With DFT-PBEsol, we obtain for Ga3AlAs2Bi2 (P3m1) a heat of formation of -0.1 eV/atom. Calculations on HgMg3SeTe3 (Amm2) with DFT (LDA) (remark: doubtful: it includes the strain energy of another functional's geometry) yield a heat of formation of -0.7 eV/atom. Calculations on Cu2PbTe3 (Imm2) with SevenNet-0 (machine-learned potential) (remark: doubtful: it relaxed to a cell whose proportions differ from the given one's by over 8%) yield a heat of formation of -0.1 eV/atom. Calculations on Cu2SnTe3 (Imm2) with DFT-r2SCAN yield a heat of formation of -0.2 eV/atom. Experimentally, Cu2SnTe3 (phase not stated) has a formation enthalpy of -118.7 kJ/mol (298 K, EMF). Calculations on SrRuGe3 (I4mm) with DFT-PBEsol yield a heat of formation of -0.4 eV/atom. With DFT-r2SCAN, we obtain for MoB2 (I41/amd) a heat of formation of -0.3 eV/atom. In the lab, MoB2 (hexagonal, P6/mmm) shows a formation enthalpy of -96.2 kJ/mol, or -0.332 eV/atom (298 K). Calculations on Cu3TaSe2Te2 (Cmm2) with DFT (LDA) yield a heat of formation of -0.3 eV/atom. With PET-MAD-S 1.6 (machine-learned potential), we obtain for LiCuAl2S4 (I-4) a heat of formation of -1.2 eV/atom. With DFT-r2SCAN, we obtain for RhPdZnGe (P4mm) a heat of formation of -0.4 eV/atom. Calculations on Au4ZnGe2 (P4/mmm) with PET-OMat-S (machine-learned potential) yield a heat of formation of 0.0 eV/atom. Calculations on AgCuBr6 (R-3) with SevenNet-l3i5 (machine-learned potential) (remark: doubtful: it relaxed to a cell whose proportions differ from the given one's by over 8%) yield a heat of formation of -0.2 eV/atom. Calculations on MgZn2Se3 (P3m1) with DFT-PBEsol yield a heat of formation of -0.8 eV/atom. Calculations on CaCuSiGe2 (I4mm) with DFT-HSE06 (remark: doubtful: it includes the strain energy of another functional's geometry) yield a heat of formation of -0.2 eV/atom. With optB88-vdW, we obtain for La2AgSi (Pmmm) a heat of formation of -0.4 eV/atom. With DFT-r2SCAN, we obtain for Y2CuAg (Amm2) a heat of formation of -0.3 eV/atom. Calculations on Hf3CuAl3Si2 (P-62m) with DFT-r2SCAN yield a heat of formation of -0.6 eV/atom. Calculations on P2S3 (Pnma) with PET-OMat-S+D3(BJ) (machine-learned potential) yield a heat of formation of -0.1 eV/atom. In experiments on P2S3 (phase not stated), the formation enthalpy is -19.2 kcal/mol, or -0.167 eV/atom (298 K). Calculations on LaAgF4 (P4/mmm) with DFT-PBEsol yield a heat of formation of -3.0 eV/atom. With r2SCAN+SOC, we obtain for Sn5Pb3Si2 (Cm) (remark: doubtful: it includes the strain energy of another functional's geometry) a heat of formation of 0.2 eV/atom. With DFT-PBEsol, we obtain for LiZn2InO4 (I-42m) a heat of formation of -1.6 eV/atom. Calculations on Ta2Nb4AsP5 (Cm) with DFT-PBEsol yield a heat of formation of -1.0 eV/atom. With RPA@r2SCAN, we obtain for Nb3Ge (Pm-3m) a heat of formation of -0.2 eV/atom. With DFT-HSE06, we obtain for TaNbSb2 (Pmm2) a heat of formation of -0.2 eV/atom. Calculations on YCu2Zn3 (P6/mmm) with DFT-PBEsol yield a heat of formation of -0.3 eV/atom.